Calculated properties

At the DFT (r2SCAN) level, rhombohedral Rb3LuCl6 (R-3) shows a volume of 34.6 Å³ per atom.
At the MACE-MPA-0 (machine-learned potential) level, tetragonal BaRuP (P4/nmm) shows a C44 of 2.66 GPa and a ν (Hill average) of 0.290.